| Formula | System | Functional | Remark | Initial-state O 1s core-level binding energy shift relative to the O average in the defect-free film [eV] | Defect-induced initial-state shift in the O 1s binding energy of the same atom [eV] |
|---|---|---|---|---|---|
| low-density a-InGaZnO4 (ρ = 5.24 g/cm³) | O atom (bonded to 3 In and 1 Ga; 3.11 Å from the defect) at an O vacancy holding one H (charge +1; as H on metal; the missing O was bonded to 2 In and 1 Ga; nearest metals In at 2.0 Å, Ga at 2.0 Å, In at 2.1 Å, Ga at 3.0 Å and In at 3.5 Å) | r²SCAN | not checked against measurements; a learned potential made the glass; without the cell's charged background, about 0.2 eV higher per unit of positive charge; with the core hole its sign may differ | 0.33 | 0.02 |